Computed values

h-boron nitride, Al_B-Va_N associate, at the measured lattice, charge 0, spin 1/2, about C2 symmetry, nucleus: N with 3 B at 1.43 to 1.46 Å, 1.43 Å from the atom with the most spin, mean of 2 alike
functional: r2SCAN on HSE06 geometries
¹⁴N quadrupole coupling constant e²qQ/h: -0.40 MHz
net unpaired spin inside the atomic Voronoi polyhedron: 0.003 electrons

2H-aluminum nitride, Hf_Al-Hf_Al associate, charge -1, spin 1/2, about Cs symmetry, nucleus: N with 2 Al at 1.77 to 1.83 Å and 2 Hf at 2.09 Å, 2.09 Å from the atom with the most spin
functional: DD-PBE0 on HSE06 geometries
remark: the sign means little, as η is near 1
¹⁴N quadrupole coupling constant e²qQ/h: -0.77 MHz

wurtzite gallium nitride, Cd_Ga-Fe_Ga associate, charge -1, spin 5/2, about Cs symmetry, nucleus: N with 1 Fe at 1.90 Å, 2 Ga at 1.90 Å and 1 Cd at 2.19 Å, 1.9 Å from the atom with the most spin
functional: r2SCAN on HSE06 geometries
¹⁴N quadrupole coupling constant e²qQ/h: 0.66 MHz
net unpaired spin inside the atomic Voronoi polyhedron: 0.245 electrons